Crystal; Space group; Method; Result
Ba2RhO3F; P4/nmm; r²SCAN; "mean onsite force constant of the barium atoms 109 N/m; mean onsite force constant of the rhodium atoms 377 N/m; mean onsite force constant of the oxygen atoms 139 N/m; mean onsite force constant of the fluorine atoms 34 N/m"
La2InO2; I4/mmm; r²SCAN; "mean onsite force constant of the lanthanum atoms 169 N/m; mean onsite force constant of the indium atoms 26 N/m; mean onsite force constant of the oxygen atoms 125 N/m"